Computed values

1. Zn3In2O6 (R3m): DFT (PBE) average electron effective mass 0.16 m0
2. Hf₂Zr₃S₇Se₃ (P3m1): LAK average electron effective mass 0.72 m0
3. hexagonal boron nitride, 1.5 GPa: r2SCAN+rVV10 average electron effective mass 0.49 m0
4. ordered Ga₀.₆₂₅Al₀.₃₇₅Te (P3m1): r2SCAN meta-GGA average electron effective mass 0.32 m0
5. Cd₄SnSiO₈ (F-43m): PBE+D3 average electron effective mass 0.19 m0
6. ordered AlP₀.₇₅As₀.₂₅ (Amm2), ε = +2.4% along [010], all other strain components zero: DFT (PBEsol) (remark: doubtful) average electron effective mass 0.30 m0
7. cubic boron monoarsenide: DFT (PBEsol) average electron effective mass 0.29 m0
8. WSi₃O₈ (C2): DFT (PBE) average electron effective mass 3.13 m0
9. Pb2SSe (Pmm2): DFT-LDA average electron effective mass 0.11 m0
10. ordered Sc₀.₅Al₀.₅N (Pna2₁): DFT (PBEsol) (remark: doubtful) average electron effective mass 1.33 m0
11. InAlO₃ (indium aluminum oxide) (R3c): DFT (PBEsol) average electron effective mass 0.28 m0
12. Hf₂SnSiO₈ (I-4m2): DFT (PBE) average electron effective mass 0.55 m0
13. ordered Sr₀.₅Ca₀.₅O (Pnma): DFT (PBEsol) average electron effective mass 0.41 m0
14. Pb₃HfZrTiO₉ (P3m1), biaxial ε∥ = -1%, (0001) plane: r2SCAN meta-GGA (remark: doubtful) average electron effective mass 1.41 m0
15. Sr₂HfGeO₆ (Fm-3m): PBEsol+U average electron effective mass 0.37 m0
16. BaLaAlO4 (I4mm): DFT (PBEsol) average electron effective mass 0.60 m0